DFT results

Calculations on the 2H-copper indium oxide (11-20) surface (8.4 Å slab) with PBE yield an ionization potential of 4.6 eV.
Calculations on AsGa4N2P [Amm2, No. 38] with PBEsol yield a mixing energy relative to Ga4P3As and Ga4N3As in the Amm2 structure of 75.18 meV per atom.